Simulation summary

According to r²SCAN+rVV10, Lu8O8H5F3 [R3m] has a hole mass (harmonic mean over directions) of 2.259 m_e and an energy of mixing from LuOF and LuOH in the R-3m structure of 12.07 meV/atom.
At the PBEsol level, a neutral O interstitial in M'-LuTaO4 [P2/c] (24-atom cell) shows a calculated widest gap near the Fermi level of 3.713 eV and a calculated gap between filled and empty levels of 3.713 eV.
According to LDA, Ru7Ir5 [P3m1] has a formation energy of -0.03 eV/atom.
According to LDA, Au3Cu [R-3m] has a density of states within about 0.2 eV of the Fermi level of 0.284 states/eV per atom and a mean Fermi velocity of 12.11 10⁵ m/s.
According to r²SCAN+rVV10, the (1 0 1) facet of NiAuIn4 intermetallic [P4/mmm] (3.7 Å film) has a work function of 4.09 eV.
According to MACE-MPA-0 (machine-learned potential), LaIrAl2 intermetallic [R3m] has a lowest optical phonon at the zone centre (negative if imaginary) of 78.88 cm⁻¹.
At the PBEsol level, the (1 1 0) facet of ScFeAl2 intermetallic [P4/mmm] (4.1 Å film) (remark: doubtful) shows a spin polarisation near the Fermi level of -46.26 %.
According to r²SCAN+rVV10, the (1 1 0) facet of Co4Pt5Zn intermetallic [P4/mmm] (3.8 Å film) has a work function of 5.15 eV.